Computed values

Crystal	Space group	Case	Functional	Remark	Result
α-Sn	Fd-3m	(110) surface, 11.8 Å film, hydrogen-capped	r²SCAN+SOC	-	ionization potential (IP) 4.59 eV
LuLaO$_3$	P2$_1$/m	-	DFT (PBE)	-	conduction-band effective mass 1.49 m0
anti-rutile Ti$_2$N(001) surface	-	7.6 Å slab	DFT (PBE)	-	γ$_{surf}$ 2.67 J/m^2
Ge$_2$SiN$_4$	P2$_1$/m	-	PBEsol+D3(BJ)	-	computed largest energy gap near the Fermi level 2.948 eV; computed energy gap between occupied and unoccupied states 2.948 eV
Al$_5$BN$_6$	R3	B$_{\mathrm{i}}$[0], 48 atoms per supercell, pure elements as reference	r2SCAN meta-GGA	doubtful: it includes the strain energy of another functional's geometry	E$_f$ 4.70 eV
ZnCu$_3$O$_4$	Pmmm	-	LAK	-	electronic DOS in a window of about ±0.4 eV centered on the Fermi energy 0.694 states/eV per atom
ordered Hf$_{0.5}$Zr$_{0.5}$SiO$_4$	I$\bar{4}$m2	-	DFT (PBE)	-	average volume per atom 11.1 Å^3/atom
Bi$_3$ScSb$_4$Se$_4$Te$_8$	-	isolated sheet	DFT (PBE)	-	formation enthalpy -0.38 eV atom⁻¹